Calculated properties

Compound  Space group  Case  Theory  Remark  Electron affinity [eV]  lab value
In2SeS  -  sheet  r2SCAN+D4  doubtful  4.5  -
ScB2N3  C2/m  (110) surface plane, thickness t = 7.6 Å  PBE  -  2.8  -
CaF2  -  (111) film, about 13 Å thick  r2SCAN  -  1.0  -
AlBN2  P3m1  (11-20) surface plane, thickness t = 7.1 Å  PW91  -  2.5  -
GaTe  -  two-dimensional (2D) nanosheet  HSE06  -  3.3  -
ZrSiO4  -  thin (110)-oriented layer, thickness ≈ 9 Å, Se substituted for the outermost O  LDA  -  4.4  -
baddeleyite-type TiO2  P21/c  (001) surface plane, thickness t = 7.4 Å  PBEsol  doubtful: the cells may differ in a second way, such as a distortion that only some of them made, so their differences needn't come from the stated change  4.8  TiO2 (phase not stated): electron affinity 3.9 eV
cadmoselite (CdSe)  -  (11-20) surface plane, thickness t = 4.3 Å  PBEsol  -  3.7  CdSe (wurtzite, P63mc): electron affinity 4.95 eV (300 K)